{"formula": "LiBeAs", "sg": "P4/nmm, No. 129", "xc": "DD-r²SCANH with spin-orbit coupling", "DD-r²SCANH direct–fundamental gap difference E_g,dir − E_g [eV]": 0.33}
{"formula": "RuNbO4", "sg": "Cmmm", "xc": "r²SCAN", "modulus of elasticity in shear [GPa]": 85, "modulus of elasticity in tension [GPa]": 229}